formula, symmetry, case, theory, remark, defect formation energy [eV]
PdAu₃Cu₃Sn₅, Cm, "neutral Au_Sn (site 2 of 5), 36 atoms per supercell, pure elements as reference", GGA-PBEsol, doubtful, 0.87